Simulation summary

Formula  Symmetry  Method  Interband imaginary permittivity ε″ at 3 eV  Interband imaginary permittivity ε″ at 5 eV
YCo2RhSi2  Imma  r2SCAN  12  8.1